Simulation summary

CaSn2O5 [No. 63] by HSE06 -> calculated lowest direct bandgap 3.30 eV
Sr4CaO(O2)4 [No. 139] by HSE06 -> calculated lowest direct bandgap 4.23 eV, volumetric mass density 4.50 g cm⁻³, energy relative to competing phases 59 meV/atom